First-principles data

Compound & Case & Functional & Remark & Result \\
\hline
interstitial H in a-InGaZnO$_4$ at a reduced density of 5.24 g/cm³ & 168-atom sample no. 2 & HSE06 (relaxed in HSE06) + transition-state theory with r2SCAN prefactors & a learned potential made the glass; the activation energy is too high, to judge by measurements & log10 of the defect's diffusivity in cm²/s (at 100 °C, Fermi level at the conduction band minimum, with trapping at charge -1) -14.7; log10 of the defect's diffusivity in cm²/s (at 200 °C, Fermi level at the conduction band minimum, with trapping at charge -1) -12.1; log10 of the defect's diffusivity in cm²/s (at 300 °C, Fermi level at the conduction band minimum, with trapping at charge -1) -10.5; log10 of the defect's diffusivity in cm²/s (at 400 °C, Fermi level at the conduction band minimum, with trapping at charge -1) -9.3 \\
hydrogen interstitial (H_i) in amorphous In-Mg oxide with In:Mg = 5:1 & 145-atom sample no. 2 & HSE06 + transition-state theory with r2SCAN prefactors & a learned potential made the glass; the activation energy is too high, to judge by measurements on In-Ga-Zn oxides & log10 of the defect's diffusivity in cm²/s (charge +1, at 100 °C) -20.9; log10 of the defect's diffusivity in cm²/s (charge +1, at 200 °C) -16.7; log10 of the defect's diffusivity in cm²/s (charge +1, at 300 °C) -13.9; log10 of the defect's diffusivity in cm²/s (charge +1, at 400 °C) -12.0 \\